Calculated properties

Mg₃Ag₁₃ (space group No. 99) was studied in DFT (PBEsol) (remark: doubtful), where its density of states within about 0.4 eV of the Fermi level equals 0.240 states/eV per atom.
Within DFT (LDA), a neutral Sr vacancy in SrGa2H2 (space group P-3m1) (40-atom cell) is found to have a density of states within about 0.4 eV of the Fermi level of 0.143 states/eV per atom.
HfRhSi (space group No. 189) was studied in DFT (LDA), where its density of states within about 0.4 eV of the Fermi level equals 0.553 states/eV per atom.
Hᵢ⁰ in hcp hafnium metal (space group No. 194) (calculated in a cell of 36 atoms) was studied in DFT (PBE), where its density of states within about 0.4 eV of the Fermi level equals 0.876 states/eV per atom.
ordered PdGe₀.₅Si₀.₅ (space group No. 31) was studied in WC, where its density of states within about 0.4 eV of the Fermi level equals 0.273 states/eV per atom.
Within r2SCAN+D3(BJ), η2-AlCu is found to have a density of states within about 0.4 eV of the Fermi level of 0.201 states/eV per atom.
WMoPt₃Al₇ (space group No. 149) was studied in DFT (LDA), where its density of states within about 0.4 eV of the Fermi level equals 0.440 states/eV per atom.
Within PW91, δ-MoN (space group P63mc) is found to have a density of states within about 0.4 eV of the Fermi level of 0.400 states/eV per atom.
Within DFT (PBE), a sheet of HfSn2STe4Se is found to have a density of states within about 0.4 eV of the Fermi level of 0.278 states/eV per atom.
In_Sn in a sheet of SnTiSe₄ (dopant: In, 16.7%) was studied in DFT (PBEsol), where its density of states within about 0.4 eV of the Fermi level equals 0.312 states/eV per atom.
Within DFT (LDA), Nᵢ⁰ in PtPdGeSi (space group No. 31) (calculated in a cell of 32 atoms) is found to have a density of states within about 0.4 eV of the Fermi level of 0.257 states/eV per atom.
ZrNbB4 (space group Pmmm) was studied in DFT (r2SCAN), where its density of states within about 0.4 eV of the Fermi level equals 0.249 states/eV per atom, its highest zone-centre vibration of the computed cell equals 810.0 cm⁻¹ and its energy of mixing from ZrB2 and NbB2 in the P6/mmm structure equals 4.061 meV/atom.
Within DFT (PBE), Cu_Ni⁰ in CoNiCu₄ (space group No. 166) (calculated in a cell of 24 atoms) is found to have a density of states within about 0.4 eV of the Fermi level of 0.981 states/eV per atom, a spin polarisation near the Fermi level of -46.77 %, a net spin moment of the cell of 6.925 μB and a largest spin moment on one atom of 1.631 μB.
Within DFT (PBEsol), a neutral O interstitial in Zr3MoC4 (space group R-3m) (32-atom cell) is found to have a density of states within about 0.4 eV of the Fermi level of 0.254 states/eV per atom.
Within DFT (PBEsol), Ge_P in BaAl₂P₂ (space group No. 194) (dopant: Ge, 25%) is found to have a density of states within about 0.4 eV of the Fermi level of 0.299 states/eV per atom.
Within DFT (r2SCAN), Si₇C (space group No. 215) is found to have a density of states within about 0.4 eV of the Fermi level of 0.054 states/eV per atom, a highest zone-centre vibration of the computed cell of 590.0 cm⁻¹ and an energy of mixing from C and Si in the Fd-3m structure of 172.0 meV/atom.
TaMoN₂ (space group No. 164) was studied in DFT (PBE), where its density of states within about 0.4 eV of the Fermi level equals 0.393 states/eV per atom.
Vac_Ge⁰ in CaGaGe (space group No. 194) (calculated in a cell of 36 atoms) was studied in DFT (PBE), where its density of states within about 0.4 eV of the Fermi level equals 0.260 states/eV per atom.
FeIn₂S₄ (iron diindium tetrasulfide) (space group No. 141) was studied in DFT (PBEsol), where its density of states within about 0.4 eV of the Fermi level equals 0.378 states/eV per atom, its spin polarisation near the Fermi level equals -90.83 % and its largest spin moment on one atom equals 3.054 μB.
Vac_Sn⁰ (next to 1 C) in Sn₃CGe₂ (space group No. 156) (calculated in a cell of 24 atoms) was studied in DFT (r2SCAN) (remark: doubtful), where its density of states within about 0.4 eV of the Fermi level equals 0.317 states/eV per atom.
Co₂Ni₂PtCuAl₆ (space group No. 25) was studied in DFT (PBEsol), where its density of states within about 0.4 eV of the Fermi level equals 0.394 states/eV per atom, its spin polarisation near the Fermi level equals 7.83 %, its largest spin moment on one atom equals 0.473 μB and its energy of mixing from Co2Ni3CuAl6 and Co2Pt3CuAl6 in the Pmm2 structure equals 10.10 meV/atom.
Within vdW-DF-cx, C substituting for N (next to 3 Mo and 3 Nb) in TiNb2MoN4 (space group P-3m1) (25% C) is found to have a density of states within about 0.4 eV of the Fermi level of 0.454 states/eV per atom.
Within DFT (r2SCAN), Sc substituting for Hf in Hf2Ag (space group I4/mmm) (25% Sc) is found to have a density of states within about 0.4 eV of the Fermi level of 0.606 states/eV per atom.
Within DFT (PBEsol), CoNiSi₄ (space group No. 141) is found to have a density of states within about 0.4 eV of the Fermi level of 0.190 states/eV per atom.
Within DFT (PBE), Laᵢ⁰ in MgLa₆In (space group No. 8) (calculated in a cell of 24 atoms) is found to have a density of states within about 0.4 eV of the Fermi level of 1.327 states/eV per atom.
Within DFT (PBE), Zr₄CN₃ (space group No. 166) is found to have a density of states within about 0.4 eV of the Fermi level of 0.276 states/eV per atom.
HfVPt₅NiSi₈ (space group No. 6) was studied in DFT (PBEsol), where its density of states within about 0.4 eV of the Fermi level equals 0.424 states/eV per atom and its energy of mixing from Hf2Pt5NiSi8 and V2Pt5NiSi8 in the Pm structure equals -16.28 meV/atom.
Ga3In2Sb5 (space group R3m) was studied in DFT (r2SCAN) (remark: doubtful), where its density of states within about 0.4 eV of the Fermi level equals 0.031 states/eV per atom.
In_Si in Si₄Ge₃C (space group No. 215) (1 of 16 replaced) was studied in DFT (LDA), where its density of states within about 0.4 eV of the Fermi level equals 0.167 states/eV per atom.
NaBiH₆ (space group No. 148) was studied in PBE+D3, where its density of states within about 0.4 eV of the Fermi level equals 0.066 states/eV per atom.
Within DFT (PBEsol), Cᵢ⁰ in ordered NiGe₀.₂₅Si₀.₇₅ (space group No. 6) (calculated in a cell of 32 atoms) is found to have a density of states within about 0.4 eV of the Fermi level of 0.342 states/eV per atom.
Within r2SCAN+SOC, HfZrC (space group No. 31) is found to have a density of states within about 0.4 eV of the Fermi level of 0.572 states/eV per atom.